Computed values

HSE06 on r2SCAN geometries gives a Ga atom (neighbours O at 1.87, 1.96, 2.13 and 2.21 Å; nearest metal Zn at 3.02 Å; 1.76 Å from the defect) with the most spin in its sphere at an O vacancy (charge +1; the missing O was bonded to 2 Ga and 1 Zn; nearest metals Ga at 1.8 Å, Zn at 2.1 Å, Ga at 2.5 Å, In at 3.4 Å and In at 3.7 Å) in low-density amorphous InGaZnO<sub>4</sub> (5.24 g/cm³) (remark: a learned potential made the glass; this form is never the stable one in HSE06) a net s spin on the atom (in its PAW sphere) of 0.181 electrons, a net p spin on the atom (in its PAW sphere) of 0.108 electrons and a net d spin on the atom (in its PAW sphere) of 0.001 electrons.